Computed values

Nb5Ta2 (I4/mmm, No. 139), neutral V_{Nb} (site 1 of 3), 35-atom cell, Nb-rich by r2SCAN → formation energy 3.0 eV
Ni2Ca2Ge (C2/c, No. 15), (010) face, 11.0 Å film by PBEsol → calculated band gap 0.0 eV